amorphous InGaZnO4 of low density (5.53 g/cm³), random O atom, defect-free by LAK with a full core hole on r²SCAN geometries (remark: such values missed their lab check; a learned potential made the glass) -> onset of the O K-edge absorption (where the cross-section reaches 0.25 Mb, with 1 eV broadening, calibrated to ZnO's measured peak, mean over 32 sites) 531.90 eV, onset of the O K-edge absorption (where the cross-section reaches 0.25 Mb, with 1 eV broadening, calibrated to ZnO's measured peak, lowest of 32 sites) 531.28 eV, onset of the O K-edge absorption (where the cross-section reaches 0.25 Mb, with 1 eV broadening, calibrated to ZnO's measured peak, highest of 32 sites) 532.63 eV, scatter (1σ) of the onset of the O K-edge absorption (over 32 sites) 0.43 eV, onset of the O K-edge absorption (where the cross-section reaches 0.25 Mb, with 1 eV broadening, calibrated to ZnO's measured peak, mean over the 4 sites where it's bonded to 2 In and 1 Ga) 531.82 eV, onset of the O K-edge absorption (where the cross-section reaches 0.25 Mb, with 1 eV broadening, calibrated to ZnO's measured peak, mean over the 3 sites where it's bonded to 2 In, 1 Ga and 1 Zn) 532.02 eV